First-principles data

* rhombohedral PbLa₂SnO₆ (R3): MACE-MPA-0+D3(BJ) (machine-learned potential) ΔEf -2.6 eV/atom